Zr3Fe2Co (space group P4/mmm) by r2SCAN → resistivity times mean free path along worst axis 13.3 ×10⁻¹⁶ Ω m², spin polarisation of current 37 %
C10H10CuN6O6 (space group P-1) by r²SCAN+rVV10 → site moments (Cu) 0.64 μB
LaIr3Ga2 (space group P6/mmm) by r2SCAN → quadrupole coupling size (Ga) 34.1 MHz, highest NQR line (Ga) 17.0 MHz
ZrP2Se6 (space group P42/m) by HSE06 → calculated least direct gap 1.91 eV, calculated band gap with spin-orbit coupling 1.71 eV
YHfNi2As2 (space group P63/mmc) by r2SCAN → nearest neighbours (Ni–As) 2.35 Å, nearest neighbours (Hf–Ni) 2.66 Å, nearest neighbours (Y–As) 2.93 Å
Ta2MnCo3 (space group R-3m) by r2SCAN → interband ε2 (0.5 eV) 94, interband ε2 (0.75 eV) 54, interband ε2 (1 eV) 49, interband ε2 (1.25 eV) 50, interband ε2 (1.5 eV) 46, interband ε2 (2 eV) 29
NbSn5 (space group Pmma) by r2SCAN → states at Fermi level with spin-orbit coupling 0.45 per eV per atom
Tm5In3 (space group P63/mcm) by r2SCAN → electrons per atom (filled shells, Tm 5d) 1.9, band centre from the Fermi level (filled shells, Tm 5d) -1.35 eV, electrons per atom (filled shells, In 5s) 1.2, band centre from the Fermi level (filled shells, In 5s) -5.50 eV, electrons per atom (filled shells, In 5p) 2.6, band centre from the Fermi level (filled shells, In 5p) -1.49 eV
ordered LaIn0.25Ga0.75 (space group R-3m) by r2SCAN → resistivity times mean free path along worst axis 28.7 ×10⁻¹⁶ Ω m²
LiAgF4 (space group C2/m) by r2SCAN → nearest neighbours (Li–F) 1.92 Å, nearest neighbours (Ag–F) 1.93 Å
Sn (space group P6/mmm) by r2SCAN → shear modulus 25.8 GPa, Young's modulus 66.8 GPa, Poisson ratio 0.29, density 7.16 g/cm³, hydrostatic bulk modulus 54.0 GPa, universal anisotropy index 2.1; vs measured: Sn (I41/amd): Poisson's ratio = 0.33 (293 K, annealed); Sn (white tin, I41/amd): density = 7.3 g/cm³ (293 K); Sn (β (white tin), I41/amd): bulk modulus = 54.18 GPa; Sn (β, I41/amd): shear modulus = 18 GPa, Young's modulus = 54 GPa
La2ZnMnO6 (space group C2/m) by r²SCAN+U → electron effective mass 1.10 electron masses